Simulation summary

Calculations on the (001) surface of TaSeS (C2) with r2SCAN+rVV10 yield a surface energy per unit area of 0.15 J/m². Calculations on a (101̄0)-oriented SrZnSi surface (P6₃/mmc) with r2SCAN meta-GGA yield a surface energy per unit area of 0.87 J/m². Calculations on the (110) surface of MgAl4As4Te (Cmc21) with r2SCAN+rVV10 yield a surface energy per unit area of 0.74 J/m². With r2SCAN meta-GGA, we obtain for a (011̄2)-oriented TiTa₄N₅ surface (R3̄m) a surface energy per unit area of 2.44 J/m². With r2SCAN meta-GGA, we obtain for a (111)-oriented Fe₃AlSi₂ surface (P4/mmm) (spin-paired calculation) a surface energy per unit area of 2.80 J/m². With r2SCAN meta-GGA, we obtain for a (112̄0)-oriented Ta₉Au₂ surface (R3̄m) a surface energy per unit area of 2.31 J/m². Calculations on the (100) surface of PdAl (P213) with r2SCAN meta-GGA yield a surface energy per unit area of 1.52 J/m². Calculations on a (101)-oriented CoSn₂ surface (I4/mcm) with r2SCAN meta-GGA yield a surface energy per unit area of 0.72 J/m². Calculations on the (11-22) surface of Sc2Co3Si (P63/mmc) with r2SCAN meta-GGA yield a surface energy per unit area of 2.06 J/m². Calculations on a (110)-oriented Hf₉Pd₄Au surface (P4/mmm) with r2SCAN meta-GGA yield a surface energy per unit area of 1.92 J/m². With r2SCAN meta-GGA, we obtain for the (301) surface of Na2GaAlO4 (I-4) a surface energy per unit area of 1.47 J/m². Calculations on the (001) surface of RbMo2HgSb5 (I4/mcm) (another cut) with r2SCAN meta-GGA (remark: perhaps lowered by a distortion) yield a surface energy per unit area of 0.21 J/m². With r2SCAN meta-GGA, we obtain for a (0001)-oriented MgPdUO₆ surface (P312) (remark: may be polar) a surface energy per unit area of 1.20 J/m². With r2SCAN meta-GGA, we obtain for a (110)-oriented HfGe surface (I4₁/amd) a surface energy per unit area of 1.10 J/m². Calculations on a (010)-oriented double perovskite Ca₂CoTaO₆ surface (spin-paired calculation) with r2SCAN meta-GGA yield a surface energy per unit area of 1.67 J/m². Calculations on the (110) surface of PrRhGe2 (Cmcm) with r2SCAN meta-GGA yield a surface energy per unit area of 1.25 J/m².